Simulation summary

1. BaTiO3 (C2221), F on O's site, site 4b at 0 0.52 0.25: r²SCAN with HSE06 band edges (remark: further charges may be stable) unpaired electron count at charge +1 0.00, unpaired electron count at charge 0 1
2. HgAg$_2$GeS$_4$ (I-42m, tetragonal), Hg antisite on the Ge site: r²SCAN with HSE06 band edges unpaired electron count at charge +1 1, unpaired electron count at charge 0 0.00, unpaired electron count at charge -2 0.00
3. AlGaO$_3$ (Pna2$_1$, orthorhombic), Ga vacancy, position 4a, x/a = 0.18, y/b = 0.84, z/c = 0.19: r²SCAN with HSE06 band edges unpaired electron count at charge -2 1, unpaired electron count at charge -3 0.00
4. N-Nb$_2$O$_5$ (C2/m, monoclinic), O vacancy, Wyckoff 4i, at 0.3 0 0.78 in direct coordinates: r²SCAN with HSE06 band edges (remark: further charges may be stable; By its imaginary polar vibration the perfect crystal would distort at 0 K, and these numbers are for the undistorted form) unpaired electron count at charge +2 0.00, unpaired electron count at charge +1 1
5. Sc$_6$TeO$_{12}$ (R-3, rhombohedral), N substituting for O, site (0.03, 0.19, 0.88), multiplicity 18, Wyckoff letter f: r²SCAN with HSE06 band edges (remark: further charges may be stable) unpaired electron count at charge +2 1, unpaired electron count at charge 0 1, unpaired electron count at charge -1 0.00
6. Cd4Te3S (Pmn21), Te on Cd's site, site 2a at 0 0.83 0.46: r²SCAN+rVV10 with HSE06 band edges unpaired electron count at charge +2 0.00, unpaired electron count at charge +1 1, unpaired electron count at charge 0 0.00, unpaired electron count at charge -1 1, unpaired electron count at charge -2 0.00
7. GeO (Pca21), Mg on Ge's site: r²SCAN+rVV10 with HSE06 band edges unpaired electron count at charge 0 0.00, unpaired electron count at charge -1 1, unpaired electron count at charge -2 0.00
8. Lu2Ge2O7 (P-1), Co on Lu's site, site 2i at 0.23 0.45 0.24: r²SCAN with HSE06 band edges (remark: further charges may be stable) unpaired electron count at charge +1 3, unpaired electron count at charge 0 4, unpaired electron count at charge -1 3, unpaired electron count at charge -2 2
9. 2H-ScCuO$_2$, Sc vacancy: r²SCAN with HSE06 band edges (remark: further charges may be stable) unpaired electron count at charge -2 1, unpaired electron count at charge -3 0.00
10. Hf$_2$Al$_2$Ca$_2$O$_9$ (Pbcn, orthorhombic), Si substituting for Al: r²SCAN with HSE06 band edges unpaired electron count at charge +1 0.00, unpaired electron count at charge 0 1, unpaired electron count at charge -1 0.00
11. NbCsB$_2$O$_6$ (Pmn2$_1$, orthorhombic), Ba substituting for Cs: r²SCAN with HSE06 band edges (remark: further charges may be stable) unpaired electron count at charge +1 0.00, unpaired electron count at charge 0 1
12. TbSF (P4/nmm, tetragonal), S self-interstitial: r²SCAN with HSE06 band edges unpaired electron count at charge +2 0.00, unpaired electron count at charge +1 1, unpaired electron count at charge 0 0.00
13. YAB (YAl$_3$B$_4$O$_{12}$), Eu substituting for Y: r²SCAN with HSE06 band edges unpaired electron count at charge 0 6, unpaired electron count at charge -1 7
14. ZnMgS$_2$ (Pmc2$_1$, orthorhombic), Li substituting for Zn: r²SCAN with HSE06 band edges unpaired electron count at charge +1 0.00, unpaired electron count at charge 0 1, unpaired electron count at charge -1 0.00
15. BiBO3 (P21/c), Pb on Bi's site: r²SCAN with HSE06 band edges unpaired electron count at charge +1 0.00, unpaired electron count at charge 0 1, unpaired electron count at charge -1 0.00
16. 24R-SiC, Si self-interstitial: r²SCAN with HSE06 band edges (remark: further charges may be stable) unpaired electron count at charge +4 0.00, unpaired electron count at charge +2 0.00, unpaired electron count at charge +1 1
17. In7GeIrO8 (F-43m), Ir vacancy: r²SCAN with HSE06 band edges unpaired electron count at charge +2 1, unpaired electron count at charge +1 0.00
18. natrotantite (Ta$_4$Na$_2$O$_{11}$), W substituting for Ta, crystallographic site 6b, atomic coordinates (0, 0, 0): r²SCAN with HSE06 band edges unpaired electron count at charge +1 0.00, unpaired electron count at charge 0 1, unpaired electron count at charge -1 2, unpaired electron count at charge -2 3
19. CaZn2Sb2 (P-3m1), Sb vacancy: r²SCAN+rVV10 with HSE06 band edges (remark: further charges may be stable) unpaired electron count at charge +1 0.00, unpaired electron count at charge -1 0.00, unpaired electron count at charge -2 1, unpaired electron count at charge -3 0.00
20. FeSbSe (P2$_1$/c, monoclinic), O substituting for Se: r²SCAN with HSE06 band edges unpaired electron count at charge +2 2, unpaired electron count at charge +1 1
21. monoclinic HfO$_2$ (P2$_1$/c, monoclinic), Sr substituting for Hf: r²SCAN with HSE06 band edges (remark: further charges may be stable) unpaired electron count at charge +2 0.00, unpaired electron count at charge 0 0.00, unpaired electron count at charge -1 1, unpaired electron count at charge -2 0.00
22. beta-GaNaO$_2$, Na vacancy: r²SCAN with HSE06 band edges (remark: further charges may be stable) unpaired electron count at charge 0 1, unpaired electron count at charge -1 0.00
23. BaSi4O9 (P321), C on O's site, site 6g at 0.26 0.74 0.68: r²SCAN with HSE06 band edges unpaired electron count at charge +2 0.00, unpaired electron count at charge +1 1, unpaired electron count at charge 0 0.00, unpaired electron count at charge -1 1, unpaired electron count at charge -2 0.00
24. walstromite (Ca$_2$BaSi$_3$O$_9$), La substituting for Ca, Wyckoff 2i, at 0.27 0.22 0.49 in direct coordinates: r²SCAN with HSE06 band edges (remark: further charges may be stable) unpaired electron count at charge +1 0.00, unpaired electron count at charge 0 1